Simulation summary

Task: estimate the DFT (LDA) result for the (100) surface of AgNiIn (I4mm) (4.7 Å film).
Answer: surface energy γ 1.73 J/m²

Task: estimate the rev-vdW-DF2 result for a neutral In-on-Ga antisite (next to 1 Ga and 3 Se) in triclinic In2Ga2Se3Te (P1) (biaxially strained by +1% in the (100) plane (ordered-cell indices), supercell of 32 atoms, chemical potentials of the pure elements) (remark: doubtful: it includes the strain energy of another functional's geometry).
Answer: E_form 0.04 eV

Task: estimate the PET-OMat-S (machine-learned potential) result for rhombohedral CoCu (R-3m) (remark: without LO-TO splitting).
Answer: highest optical phonon frequency at Γ 270 cm-1

Task: estimate the DFT-PBE result for As at the Ge position (site 1 of 2) in monoclinic Si2CGe (Cm) (doped with 12.5% arsenic).
Answer: DOS near EF (about ±0.4 eV) 0.144 states/eV per atom

Q: What does DFT-PBEsol give for a hexagonal SnGe(0001) slab (P-6m2) (H-terminated 14.4 Å slab)?
A: The workfunction is 4.48 eV.

Q: What does DFT-r2SCAN give for HfZrN2 (P-6m2)?
A: The E_form is -1.89 eV atom⁻¹.

Task: estimate the DFT-r2SCAN result for Ti at the Sc position (site 2 of 4) in orthorhombic Y2Sc5InN8 (C222) (doped with 20% titanium).
Answer: calculated widest band gap in the vicinity of the Fermi level 0.676 eV and calculated energy gap between occupied and unoccupied states 0.000 eV

Task: estimate the DFT (LDA) result for a 2D sheet of trigonal MoSTe (P-3m1) (2 layers thick).
Answer: EA 5.25 eV

Q: What does DFT (LDA) give for a neutral Sc-on-Al antisite (site 2 of 2) in trigonal ScInAl2N4 (P3m1) (32-atom supercell, elemental reference states) (remark: doubtful: it includes the strain energy of another functional's geometry)?
A: The E_form is -0.85 eV.

Task: estimate the DFT-PBEsol result for a delafossite CuInO2(11-20) slab (R-3m) (5.0 Å thin film).
Answer: ionisation energy 4.68 eV

Q: What does DFT-PBE give for the (110) surface of anatase TiO2 (I41/amd) (5.3 Å film)?
A: The ionisation energy is 7.22 eV.
Experimentally, TiO2 (anatase, I41/amd) has an ionisation energy of 7.3 eV (valence band maximum relative to vacuum).

Q: What does r²SCAN+SOC give for a neutral Na vacancy in NaCdSb (Pnma) (24-atom cell, from the pure elements) (remark: doubtful: it includes the strain energy of another functional's geometry)?
A: The E_form is 1.46 eV.